Simulation summary

At the PBEsol on HSE06 geometries level, a defect pair of the O self-interstitial and a Ge-on-Ga substitution in β-Ga₂O₃ [#12] (charge state 0, total spin 1/2, Ga site with CN = 4 (avg. Ga–O 1.84 Å), point group ≈ C1) (remark: this charge is never the stable one) shows a N↑ − N↓ summed over all Ga atoms of 0.00 electrons, a N↑ − N↓ summed over all Ge atoms of 0.00 electrons and a N↑ − N↓ summed over all O atoms of 1.00 electrons.
According to PBEsol on r2SCAN geometries, diffusion of interstitial Ir in Nb [#229] (remark: the same calculation in r2SCAN missed its lab check) has a height of the highest saddle point above the substitutional configuration of the diffusing atom of 4.14 eV.
At the rev-vdW-DF2 level, Cl loss from SiHCl₃* to give SiHCl₂* and Cl* on the Si-terminated (112) facet of tetragonal-phase MoSi₂ already carrying 6.5 Br adatoms per nm² (slab area 1.24 × 10⁻¹⁴ cm² per cell) (remark: this method missed its lab check on clean surfaces' barriers; the layer has a lower arrangement that the search missed; the barrier may be too high, as the path starts above the reactants' lowest state; the surface itself rearranges; counts from the reactant's rearranged layer; the top may be too high, as its layer is in a higher form than the reactant's) shows a transition-state energy referenced to the vapour-phase reactant of 1.86 eV.
According to ωB97M-V/SMD//B3LYP-D4 with no outer waters, the [Co(C₆H₁₅NO₃)(H₂O)₂]2+ cation in aqueous media (distorted octahedral, quartet, ligand bound by 3 alcohol OH and 1 amine N, protonated at coordinated alcohol O ×3; ligand, in any protonation state: triethanolamine) has a HOMO energy of -9.606 eV, a lowest unoccupied MO energy (orbital may be spatially diffuse) of 0.534 eV, a solvation energy from a continuum solvent model of -790.9 kJ/mol and a μ (center-of-mass origin) of 3.60 D.
According to LC-ωPBE-D3(BJ)/SMD//B3LYP-D4, the Si–Ge oxidation reaction between HO₂⁻ and the SiH₂(GeH₃)–GeH₃ molecular cluster model of SiGe in aqueous solution (etchant 1 mol dm⁻³, 1 additional explicit solvent water, stepwise oxidation) (remark: this method missed its lab check; with so few waters the separated reactants lie too high, so the etchant seems too reactive) has a G(reactant complex) − G(separated reactants) at 25 °C of 30.9 kJ/mol, a ΔG of TS1 for Si-O bond formation at 25 °C with respect to the separate reactants of 37.9 kJ/mol, a Gibbs energy of the addition intermediate at 25 °C measured from the isolated reactants of 15.7 kJ/mol, a ΔG(TS2) vs. separated reactants (Ge–O forming, Si–Ge and O–O breaking, 25 °C) of 63.3 kJ/mol and a ΔGPC relative to isolated reactants (T = 25 °C) of -410.5 kJ/mol.
According to RPBE, Zn adatom at a close-packed Ta(110) step has an adatom energy at the step bottom relative to the terrace of -0.338 eV.
At the r2SCAN+rVV10 level, the etch step (*Si)2SiBr2 + H2O(g) → (*Si)SiBr2(OH) + *SiH (H2O breaking the Si-Si back bond; once the site has reacted with 1 Br2) on (2×1) Si(100) with one bromine atom chemisorbed on each atom of the surface dimers (simulation box with 1.18 nm² in-plane area) (remark: includes the strain of a crowded layer; one ligand starts as a bridge to another atom; other bonds change too) shows a ZPE(TS) − ZPE(adsorbed reactant) of 0.01 eV, a ZPE correction to the transition-state energy relative to the separated reactants of 0.06 eV and a zero-point vibrational energy (ZPVE) contribution to the reaction energy from isolated reactants to product of 0.04 eV.
According to r2SCAN molecular dynamics, one impact of a neutral 25 eV Ar atom on unterminated amorphous Al₂O₃ (at normal incidence, aim 0.1 Å from the highest Al, passing 0.10 Å from Al 0.5 Å beneath the top and 1.69 Å from O at the top, slab at T = 0 K) (remark: one trajectory, not a mean; a learned potential made the glass) has an Ar projectile depth at deepest penetration (from the topmost host atom, positive downward) of -0.66 Å, a minimum projectile–Al separation during the impact of 1.48 Å, a minimum projectile–O separation during the impact of 2.06 Å, a max. recoil KE of any Al slab atom of 15.64 eV and a max. recoil KE of any O slab atom of 5.04 eV.
At the r2SCAN level, an O vacancy in the interface region of SiO₂ on Si(001), model 2 (1.4 Å into the Si from interface 1, total charge 0, reaction: Si-Si + HCl → Si-Cl + H-Si) (remark: one path at one site in one model; may include a change elsewhere in the stack; not checked against measurements) shows an initial-state energy relative to the isolated neutral site and gas-phase HCl of -0.07 eV, a transition-state energy relative to the isolated neutral site and gas-phase HCl of 1.27 eV and an EFS relative to neutral site + HCl(g) of -0.09 eV.
According to PBEsol on r2SCAN geometries, vacancy-mediated migration of Sc in Al₃Ru₂ [#139] (substitutional on the Ru site, paired with V_Ru) (remark: the same calculation in r2SCAN missed its lab check; a structure wasn't relaxed in its final electronic state; an upper bound) has a diffusion activation energy at constant vacancy concentration of 2.73 eV.
According to ωB97X-D3(BJ), the gas-phase ligand exchange ReF6 + BH3 → ReHF5 + BH2F has a transition-state entropy at 298 K and 1 bar (relative to the separated reactants, doublet path, step 1 of 2) of -128.6 J/(mol K) and a zero-point contribution to the transition-state enthalpy (relative to the separated reactants, doublet path, step 1 of 2) of 14.1 kJ/mol.
According to RPBE//rev-vdW-DF2, the elementary step SiH₃Cl* → SiH₃* + Cl* on the Co/Si-terminated CoSi(100) surface precovered by 1.3 iPr-amd nm⁻² (1.56 nm² cell, iPr-amd: N,N'-diisopropylacetamidinate) (remark: it may split as it lands; the barrier may be too high, as the path starts above the reactants' lowest state) has an activation barrier relative to the adsorbed reactant of 0.70 eV.
At the B3LYP-D4/C-PCM level, the aqueous oxidation of the Ge-H bond of GeH3-H by peracetic acid with HF (microsolvated by 3 additional waters, 1 M etchant with its components preassociated, oxidation in a single step) (remark: this method missed its lab check; B3LYP-D4 and ωB97M-V disagree, so the saddle may be misplaced; ωB97M-V's barriers for Ge and SiGe are far above those from measured etch rates) shows a Gibbs free energy rise ΔG (25 °C, between the two barrier-defining points of ωB97M-V) of 96.2 kJ/mol.
At the DD-PBE0 on HSE06 geometries level, a defect pair of a Sc-on-Hf substitution and a Mg-on-Hf substitution in monoclinic HfO₂ (charge 0, spin 1/2, about C1 symmetry, nucleus: O with 2 Hf at 2.01 to 2.09 Å and 1 Sc at 2.10 Å, 2.56 Å from the atom with the most spin) shows a ¹⁷O A_iso of -10.8 MHz, a ¹⁷O anisotropic HFCC A_aniso (A∥ = A_iso + 2A_aniso) of -9.13 MHz, a ¹⁷O CQ of 0.68 MHz and a N↑ − N↓ in the atom's Voronoi cell of 0.052 electrons.
According to r2SCAN+rVV10, a parallel bilayer of MgCl2 on PtS2 with its upper layer shifted 5/12 of the cell's long diagonal from AbC CaB stacking (site labels read bottom to top with capitals for anions, layers strained to one common lattice, AbC AbC stacking at 1/3) (remark: not checked against measurements) has an E_rel (reference: AbC AbC stacking) of 6.89 meV per unit cell, an interlayer gap Δz between the interfacial atomic planes of 3.178 Å and a Δφ (electrostatic potential in vacuum, above minus below) of 168.0 mV.
At the ωB97X-D3(BJ) level, the oxygen-transfer redox reaction RhH(CO)₃(g) + N₂O(g) → RhH(O)(CO)₃(g) + N₂(g) shows a S(TS) − S(separated reactants) at 298 K and 1 bar on the singlet spin surface of -118.1 J/(mol K) and a change in zero-point energy on going from the free reactants to the singlet transition state of -8.0 kJ/mol.
At the r2SCAN level, a Si vacancy near the interface in a HfO₂/SiO₂/Si(110) stack (d = 4.4 Å into Si, interface 1, upper Si (110)/SiO₂, 4 Si neighbours bonded to the site, EF = VBM(Si), referenced to Si) (remark: one site in one model; a nearby site is lower; a lower state of another sort isn't counted; not checked against measurements) shows a formation energy of the defect with charge q = +1 of 3.76 eV, a formation energy of the defect with charge q = 0 of 3.68 eV and a formation energy of the defect with charge q = -2 of 4.81 eV.
According to ωB97M-V/SMD//B3LYP-D4, the aqueous scission of the silicon–germanium bond in SiH(OH)₂-GeH₃ (a molecular model for SiGe) by HF in the presence of H₃O⁺ (1 M pre-complexed etchant, +3 explicit H2O, associative route) (remark: this method missed its lab check; the change with temperature is unreliable; ωB97M-V's barriers for Ge and SiGe are far above those from measured etch rates) has an overall free-energy barrier ΔG‡ (80 °C, largest climb from the reactants or any earlier minimum) of 84.2 kJ/mol and a decadic logarithm of the Eyring–Polanyi rate per bond in s⁻¹ at 80 °C with the pre-formed etchant complex at 1 mol dm⁻³ of 0.4.
At the G0W0@ωB97X-D3(BJ)//ωB97X-D3(BJ) level, gaseous Pt(CO)2(PMe3) (name: dicarbonyl(trimethylphosphine)platinum) (remark: not checked against measurements) shows an ionization energy of occupied level 1, counted from the highest, degenerate levels grouped of 7.7 eV, an ionization energy of occupied level 2, counted from the highest, degenerate levels grouped of 8.4 eV, an ionization energy of occupied level 3, counted from the highest, degenerate levels grouped of 8.7 eV, an ionization energy of occupied level 4, counted from the highest, degenerate levels grouped of 9.2 eV, an ionization energy of occupied level 5, counted from the highest, degenerate levels grouped of 9.6 eV and an ionization energy of occupied level 6, counted from the highest, degenerate levels grouped of 11.8 eV.
According to rev-vdW-DF2, the band of the antisymmetric deformation of CH3 bonded to C (mixed with the bend of CH bonded to two C and Pt; one mode per cell) at the reacting site after the step Pt(MeCp)Me3 → Pt(MeCp)Me2* + Me* on bare Ir(111) (1.0 nm² cell) (remark: not checked against measurements; other bonds also changed, which the equation doesn't show; the product may have lower forms) has an IR intensity per cell from the dynamic dipole normal to the surface of 0.0 km/mol.
According to HSE06 on r2SCAN geometries, a Ga atom (bonded to 4 O; 3.26 Å from the defect) at interstitial H (charge -1; as a hydroxyl; nearest metals Ga at 2.4 Å, In at 2.5 Å, In at 2.6 Å, Ga at 3.1 Å and In at 3.2 Å) in a-In-Ga-O (cation ratio In:Ga = 1:1) (remark: such values missed their lab check; a learned potential made the glass; metals trap two of the electrons, and in HSE06 such forms are almost never as stable as charge +1; includes a lasting rearrangement of the glass) has a gallium-71 quadrupolar coupling C_Q of -18.9 MHz.
According to LAK on r2SCAN geometries, W-doped Zn₂SnO₄ (P₄₁₂₂) with 3.12% of the Zn sites substituted (7.7×10²⁰ cm⁻³) (periodic neutral impurity centers of point group 2, first coordination shell of 6 O, pristine r2SCAN lattice vectors, non-SOC calculation) (remark: not checked against measurements) has a Fermi-surface band velocity as a fraction of the undoped band's, corrected for folding by the dopant superlattice of 0.98, a band-unfolding weight on the Fermi surface of 98 %, a W contribution to the band at the Fermi level of 1.3 % and a projected weight of the undoped band on the atom to be replaced, at the Fermi surface of 0.6 %.
According to r2SCAN-D4/SMD//B3LYP-D4, the process H₂O + GeF(OH)(SiH₃)₂ → GeF(OH)₂(SiH₃) + SiH₄ in the aqueous phase (pure water as a continuum only, non-dissociated solutes at 1 mol/L) (remark: checked against only a few measurements) has a ΔrG(25 °C) of -40.2 kJ/mol.
At the r2SCAN molecular dynamics level, the recoil ejection of Cu from the surface of initially bare Cu(111), then modified (added H: 1.5 per nm²) (kick along the outward normal to the Cu atom, which has 9 Cu-Cu and 1 Cu-H bonds to the surface and lies 0.96 Å below the highest atom, 0.66 nm² cell at 0 K) (remark: this method missed its lab check on differences between elements' cohesive energies; it passes close to another atom; from the kinematics of one elastic head-on hit from behind, so not a sputtering threshold) shows a minimum incident He ion energy to reach the recoil threshold of 21.2 eV, a minimum incident Ne ion energy to reach the recoil threshold of 6.46 eV, a minimum incident Ar ion energy to reach the recoil threshold of 4.98 eV, a minimum incident Kr ion energy to reach the recoil threshold of 4.82 eV, a minimum incident Xe ion energy to reach the recoil threshold of 5.37 eV and a threshold incident electron energy Eth for knock-on ejection of 122 keV.